r²SCAN run on amorphous InGaZnO4 (cooled at 3 K/ps), O atom (bonded to 2 In and 1 Ga; 2.90 Å from the defect) at an O vacancy holding one H (charge +1; as H on metal; the missing O was bonded to 2 In and 1 Zn; nearest metals Zn at 2.1 Å, In at 2.1 Å, In at 2.1 Å, Ga at 3.0 Å and Zn at 3.5 Å) (remark: such values missed their lab check; a learned potential made the glass) finished: C_Q (e²qQ/h) of ¹⁷O = 5.09 MHz, EFG asymmetry parameter η = 0.28